Simulation summary

manganese gallium germanide (Mn8Ga3Ge) (Amm2, no. 38) | PBEsol+DMFT | largest lasting moment of a d shell in the paramagnet 3.508 μB | largest instantaneous moment of a d shell 3.662 μB
Mg3Rh3In (R-3m) | PBEsol+DMFT | largest lasting moment of a d shell in the paramagnet 0.027 μB | largest instantaneous moment of a d shell 0.993 μB